{"compound": "Ni3Ag2Cu7", "space_group": "P-4m2, no. 115", "method": "GGA-PBEsol", "mass density [g cm⁻³]": 9.711, "avg. NN distance rNN [Å]": 2.521, "unit cell dimension a [Å]": 3.628, "unit-cell edge length c [Å]": 10.87, "⟨dNN⟩ (Ni site, 12-fold coordination) [Å]": 2.565}
{"compound": "BaSrTi2O6 (BST50)", "space_group": "I4mm, no. 107", "system": "ε_[100] = +3%, uniaxial", "method": "rigid-ion Morse (force field)", "remark": "doubtful", "E_strain [meV per atom]": 7.971, "axial stress under uniaxial loading (tensile positive) [GPa]": 6.672}
{"compound": "V2Se5", "space_group": "I4/mmm, no. 139", "method": "PET-OMAD-S (machine-learned potential)", "remark": "without LO-TO splitting", "top zone-centre optical mode [cm^-1]": 315}
{"compound": "InGaSe2", "system": "freestanding sheet, strained -0.75% along both in-plane axes", "method": "GGA-PBE", "remark": "doubtful", "ionization potential (IP) [eV]": 6.0}
{"compound": "La4FeZnO8", "space_group": "P1", "method": "PBE+U", "atomic volume [Å³ per atom]": 15}
{"compound": "Ag2V3S6Te", "space_group": "P-62m", "system": "+2.4% uniaxial strain along [1-100], other dimensions held", "method": "r²SCAN", "avg. NN distance rNN [Å]": 2.402, "min. Te–1NN distance [Å]": 2.644, "maximum first-shell bond length around tellurium [Å]": 2.644}
{"compound": "VCr5Co4", "space_group": "P4/mmm, no. 123", "method": "GGA-PBEsol", "heat of formation [eV/atom]": 0.1}
{"compound": "alpha-tin monoxide", "space_group": "P4/nmm, no. 129", "method": "optB88-vdW", "theoretical bandgap energy [eV]": 0.5, "observed": "band gap 0.7 eV"}